DFT results

At the DD-PBE0 on HSE06 geometries level, Cd on Ga's site next to Mg on Ga's site in zinc-blende GaP in F-43m (charge -1, spin 1/2, about Cs symmetry, nucleus: P with 4 Ga at 2.35 to 2.37 Å, 3.75 Å from the atom with the most spin, mean of 2 alike) (remark: the isotropic part lacks core polarization) shows a ³¹P isotropic hyperfine interaction a_iso of 7.17 MHz and a ³¹P anisotropic hyperfine coupling constant b (A∥ = a + 2b) of 8.84 MHz.
According to HSE06, a defect pair of a P-on-Si substitution and a vacant Hf site in zircon-type HfSiO₄ (charge 0, spin 1/2, about C1 symmetry, nucleus: P with 4 O at 1.50 to 1.56 Å, part of the defect, 4.4 Å from the atom with the most spin) (remark: this charge is never the stable one; the isotropic part lacks core polarization) has a ³¹P isotropic hyperfine interaction a_iso of -0.30 MHz and a ³¹P anisotropic hyperfine coupling constant b (A∥ = a + 2b) of 0.34 MHz.
According to r2SCAN on HSE06 geometries, a defect pair of a Mn-on-Ga substitution and a P-on-N substitution in α-GaN (charge +1, spin 3/2, about Cs symmetry, nucleus: P with 1 Mn at 2.21 Å and 3 Ga at 2.25 to 2.26 Å, part of the defect, 2.21 Å from the atom with the most spin) (remark: the isotropic part lacks core polarization) has a ³¹P isotropic hyperfine interaction a_iso of -41.7 MHz and a ³¹P anisotropic hyperfine coupling constant b (A∥ = a + 2b) of -15.4 MHz.
At the DD-PBE0 on HSE06 geometries level, antisite In on the P sublattice in zinc blende InP (charge +1, spin 3/2, about Td symmetry, nucleus: P with 4 In at 2.55 to 2.56 Å, 8.38 Å from the atom with the most spin, mean of 12 alike) (remark: the isotropic part lacks core polarization) shows a ³¹P isotropic hyperfine interaction a_iso of 6.80 MHz and a ³¹P anisotropic hyperfine coupling constant b (A∥ = a + 2b) of 1.84 MHz.
At the PBEsol on HSE06 geometries level, a defect pair of a P-on-Si substitution and a Ti-on-Si substitution in β-Si₃N₄ (charge 0, spin 1/2, about C1 symmetry, nucleus: P with 4 N at 1.58 to 1.67 Å, part of the defect, 3.01 Å from the atom with the most spin) (remark: the isotropic part lacks core polarization; in a test radical the isotropic part was over 25% off the all-electron value) shows a ³¹P isotropic hyperfine interaction a_iso of 198 MHz and a ³¹P anisotropic hyperfine coupling constant b (A∥ = a + 2b) of 6.71 MHz.